Simulation summary

KTlBiF6 (Pmmm), (101) surface
functional: r2SCAN
ionization potential: 6.78 eV

Ac₂O₂Se (Pnma)
functional: r²SCAN+rVV10
net moment: 0.00 μB per atom

Sc2SnSe5 (C2/c)
functional: r²SCAN+rVV10
density: 4.98 g/cm³
energy above competing phases: 112 meV/atom
cohesive energy: 4.46 eV/atom

Ruddlesden–Popper Sr₃Ti₂O₇
functional: r²SCANh
net moment: 0.00 μB per atom

Th₂AsON (P3m1)
functional: r²SCAN+rVV10
density: 9.56 g/cm³
energy above competing phases: -25 meV/atom
cohesive energy: 7.26 eV/atom

TiRuTeO₇ (P1̄)
functional: r²SCAN+rVV10
energy of formation: -1.78 eV per atom

Sc₂Sn₂O₅ (P4bm)
functional: r²SCAN+rVV10
density: 5.22 g/cm³
energy above competing phases: 84 meV/atom
cohesive energy: 6.03 eV/atom

Sc2Rh3In (P-3m1)
functional: r2SCAN
computed band gap: 0.00 eV